{"formula": "Mg2TiPt3", "sg": "P4/mmm, tetragonal", "xc": "r2SCAN", "mean spins with what they induce (Ti) [μB]": 0.64}
{"formula": "MnTa2S6", "sg": "P-1", "xc": "r2SCAN+rVV10", "mean spins with what they induce (Mn) [μB]": 5}
{"formula": "Cs2SrNiF6", "sg": "Fm-3m, cubic", "xc": "r2SCAN+U", "mean spins with what they induce (Ni) [μB]": 2}
{"formula": "Cs2FeSe2", "sg": "Ibam, orthorhombic", "xc": "r2SCAN+rVV10", "mean spins with what they induce (Fe) [μB]": 4}
{"formula": "MnFeF4", "sg": "P2_1/c, monoclinic", "xc": "r2SCAN+U", "mean spins with what they induce (Mn) [μB]": 5, "mean spins with what they induce (Fe) [μB]": 4}
{"formula": "EuC2", "sg": "I4/mmm", "xc": "r2SCAN+U", "mean spins with what they induce (Eu) [μB]": 6.99}
{"formula": "SrZnMnF6", "sg": "P312, trigonal", "xc": "r2SCAN+U", "mean spins with what they induce (Mn) [μB]": 5}
{"formula": "MnP4O12", "sg": "P21/c", "xc": "r2SCAN+U", "mean spins with what they induce (Mn) [μB]": 3}
{"formula": "Ca2CrTiO6", "sg": "P2_1/c, monoclinic", "xc": "r2SCAN+U", "mean spins with what they induce (Cr) [μB]": 2}
{"formula": "BiNiCrO5", "sg": "P-1, triclinic", "xc": "r2SCAN", "mean spins with what they induce (Ni) [μB]": 1.87, "mean spins with what they induce (Cr) [μB]": 0.87}
{"formula": "YMnPdSi2", "sg": "I-4m2, tetragonal", "xc": "r2SCAN", "mean spins with what they induce (Mn) [μB]": 3.9}
{"formula": "KSr2Cr2F11", "sg": "I4/mmm, tetragonal", "xc": "r2SCAN+U", "mean spins with what they induce (Cr) [μB]": 3}
{"formula": "CrSBr", "sg": "Pmmn", "xc": "r2SCAN+rVV10", "mean spins with what they induce (Cr) [μB]": 3}
{"formula": "Sc4MnGa3", "sg": "R-3m, rhombohedral", "xc": "r2SCAN", "mean spins with what they induce (Mn) [μB]": 2.86}
{"formula": "AuCrSe2", "sg": "R-3m, rhombohedral", "xc": "r2SCAN", "mean spins with what they induce (Cr) [μB]": 3}
{"formula": "Y6IrCl10", "sg": "P-1, triclinic", "xc": "r2SCAN", "mean spins with what they induce (Ir) [μB]": 0.04}
{"formula": "EuRhAl4Si2", "sg": "P4/mmm, tetragonal", "xc": "r2SCAN+U", "mean spins with what they induce (Eu) [μB]": 7.01}
{"formula": "Mg2VSbO6", "sg": "R3", "xc": "r2SCAN", "mean spins with what they induce (V) [μB]": 2}
{"formula": "AlCrMoO6", "sg": "P4_2nm, tetragonal", "xc": "r2SCAN+U", "mean spins with what they induce (Cr) [μB]": 3}
{"formula": "ThMn4Al8", "sg": "I4/mmm, tetragonal", "xc": "r2SCAN", "remark": "With all its spins parallel, the crystal lies 8.0 meV per spin above this order in r2SCAN, which is far more than in the model. So its spins don't follow the model, and none of these values can be relied on", "mean spins with what they induce (Mn) [μB]": 2.58}
{"formula": "Ti2RhGa", "sg": "P4/mmm, tetragonal", "xc": "r2SCAN", "mean spins with what they induce (Ti) [μB]": 0.69}
{"formula": "Sr2CoRhIn4", "sg": "Amm2", "xc": "r2SCAN", "mean spins with what they induce (Co) [μB]": 1.29}
{"formula": "pyrochlore Cd2Ru2O7", "xc": "r2SCAN", "mean spins with what they induce (Ru) [μB]": 2.48}
{"formula": "FeSc(AsO4)2", "sg": "I-4m2, tetragonal", "xc": "r2SCAN+U", "mean spins with what they induce (Fe) [μB]": 5}